Calculated properties

Formula & Space group & System & Theory & Remark & Result \\
\hline
Pt₅Cd & P4/mmm, tetragonal & - & GGA-PBEsol & - & near-Fermi-level density of states (DOS, window half-width ≈ 0.2 eV) 1.282 states/eV per atom \\
Nb₃Te₂ & I4/mmm, tetragonal & -2% biaxial strain in the (001) plane & rVV10 & - & near-Fermi-level density of states (DOS, window half-width ≈ 0.2 eV) 0.495 states/eV per atom; E_strain 14.40 meV atom⁻¹; mean biaxial stress (tension positive) -5.089 GPa \\
AgAl₅ & C2/m, monoclinic & - & r²SCAN-L & - & near-Fermi-level density of states (DOS, window half-width ≈ 0.2 eV) 0.364 states/eV per atom \\
NiRhAl2 & R3m & on the lattice of NiAgAl2 & r²SCAN & - & near-Fermi-level density of states (DOS, window half-width ≈ 0.2 eV) 0.651 states/eV per atom; average v_F 4.044 10⁵ m/s \\
Sc₂C & P3̄m1, trigonal & +1% biaxial strain in the (0001) plane, other dimensions held & r²SCAN+D3(BJ)-ATM & - & near-Fermi-level density of states (DOS, window half-width ≈ 0.2 eV) 0.794 states/eV per atom; average v_F 2.172 10⁵ m/s; E_strain 2.835 meV atom⁻¹; mean biaxial stress (tension positive) 2.521 GPa \\
TaMo₂CN₂ & Cm, monoclinic & - & HSE & - & near-Fermi-level density of states (DOS, window half-width ≈ 0.2 eV) 0.247 states/eV per atom \\
BaZn2Sn & R-3m & - & rev-vdW-DF2 & - & near-Fermi-level density of states (DOS, window half-width ≈ 0.2 eV) 0.672 states/eV per atom; average v_F 4.899 10⁵ m/s \\
Au3Cu & I4/mmm & - & GGA-PBEsol & - & near-Fermi-level density of states (DOS, window half-width ≈ 0.2 eV) 0.275 states/eV per atom; average v_F 11.19 10⁵ m/s \\
MoAu & P2₁/m, monoclinic & - & optB88-vdW & doubtful & near-Fermi-level density of states (DOS, window half-width ≈ 0.2 eV) 0.540 states/eV per atom \\
BaCaPtGa & R3m, rhombohedral & - & GGA-PBEsol & - & near-Fermi-level density of states (DOS, window half-width ≈ 0.2 eV) 0.910 states/eV per atom; Voigt–Reuss–Hill shear modulus 9.51 GPa; VRH Young's modulus 25.05 GPa; C11 63.95 GPa; C12 35.97 GPa; C13 10.75 GPa \\
Cu₂NiO₂ & R3̄m, rhombohedral & - & rev-vdW-DF2 & - & near-Fermi-level density of states (DOS, window half-width ≈ 0.2 eV) 0.462 states/eV per atom; spin polarization P close to the Fermi level 62.52 %; largest atomic spin magnetic moment 0.827 μB \\
MoNi & P2₁/m, monoclinic & - & HSE & - & near-Fermi-level density of states (DOS, window half-width ≈ 0.2 eV) 0.649 states/eV per atom \\
MoGaSb & I4mm, tetragonal & - & GGA-PBEsol & - & near-Fermi-level density of states (DOS, window half-width ≈ 0.2 eV) 0.207 states/eV per atom; average v_F 3.384 10⁵ m/s; Voigt–Reuss–Hill shear modulus 117.1 GPa; VRH Young's modulus 280.3 GPa; C11 278.8 GPa; C12 96.88 GPa \\
CrPdNi₄ & F4̄3m, cubic & - & MS-PBEl & not the ground state & near-Fermi-level density of states (DOS, window half-width ≈ 0.2 eV) 1.603 states/eV per atom; spin polarization P close to the Fermi level 17.26 %; largest atomic spin magnetic moment 3.301 μB \\
SrNiCu₂ & R3m, rhombohedral & - & GGA-PBEsol & - & near-Fermi-level density of states (DOS, window half-width ≈ 0.2 eV) 0.464 states/eV per atom; average v_F 5.317 10⁵ m/s; Voigt–Reuss–Hill shear modulus 31.03 GPa; VRH Young's modulus 80.96 GPa; C11 169.6 GPa; C12 61.01 GPa \\
HfAuIn & P4/nmm, tetragonal & - & rSCAN & - & near-Fermi-level density of states (DOS, window half-width ≈ 0.2 eV) 0.332 states/eV per atom \\